Calculated properties

- RhAl (Pm-3m), Fe migration by the vacancy mechanism, on Al's site, paired with a vacancy of Al, rich limits set by the pure elements or spontaneous vacancies, ignoring other compounds: RPBE on r2SCAN geometries (remark: the same calculation in r2SCAN missed its lab check; diffusion in real samples may be far faster) activation energy of diffusion with equilibrium vacancies, Rh-rich 2.42 eV, activation energy of diffusion with equilibrium vacancies, Al-rich 4.00 eV
- alpha-quartz GeO2 (P3121), Mg on Ge's site, net spin 0 μB at charge 0 and 1 μB at charge -1, in a metastable form at charge 0: DD-r2SCAN (remark: it has rearranged away from the named sites) mass-weighted displacement ΔQ between charge states 0 and -1 12.29 amu^½ Å, largest atom displacement on changing charge state, 0/-1 0.91 angstrom
- rutile SnO2 (P42/mnm), Ga on Sn's site next to Nb on Sn's site, charge +1, spin 1/2, about Cs symmetry, nucleus: Sn with 6 O at 2.02 to 2.21 Å, 2.21 Å from the atom with the most spin, mean of 2 alike: HSE06 (remark: the isotropic part lacks core polarization) isotropic ¹¹⁹Sn hyperfine coupling constant A_iso 104 MHz, anisotropic ¹¹⁹Sn hyperfine coupling constant b (A∥ = a + 2b) 5.41 MHz
- bare rutile TiO2(110), ordered monolayer of the phosphonic acid C6H6F9O3P (R-PO(OH)2 → RPO3H* + H*, R = 1H,1H,2H,2H-perfluorohexyl, H* on a surface anion): optB88-vdW on rev-vdW-DF2 geometries (remark: this kind of calculation missed its lab check; sensitive to the slab's thickness; at one density or more, protons moved, so the layer isn't quite the equation's product) surface density that minimises the energy per adsorbed molecule (2.09, 2.61 and 3.49 compared) 2.09 molecules/nm²